DFT results

Compound & System & Functional & Remark & Ir–C distance in the transition state, breaking bond [angstrom] & Magnitude of the imaginary frequency at the transition state in the rigid-slab approximation [cm-1] & net Bader charge on the adsorbate in the activated complex [e] & ZPE correction to the forward barrier [eV] \\
\hline
breakdown of IrCl(CO)₃* into IrCl(CO)₂* and CO* on an Ir(111) surface carrying a preadsorbed Cl layer of 6.8 atoms per nm² & 1.03 nm² cell & rev-vdW-DF2 & the layer rearranges into a higher form than its reference, and a lower one may exist & 2.97 & 132 & -0.03 & -0.01 \\